DFT results

When O vacancy decorated with 2 H atoms near the amorphous HfO2/amorphous InGa3Zn2O8 interface (in the amorphous HfO2, 2.0 Å away from interface 1) is calculated with TASK (remark: one site in one model; one charge is only metastable; the passivant doesn't stay bonded at the defect; includes a wider rearrangement of the stack; the same calculation in HSE06 missed its lab check), the transition level above valence band of amorphous InGa3Zn2O8 (+4/+2) is 2.85 eV.
We ran TASK on O vacancy with added N near the amorphous Al2O3/amorphous InGa3Zn2O8 interface (in the amorphous Al2O3, 0.4 Å away from interface 2) (remark: one site in one model; a metastable level in HSE06; the same calculation in HSE06 missed its lab check) and found that its transition level above valence band of amorphous InGa3Zn2O8 (0/-1) is 0.91 eV.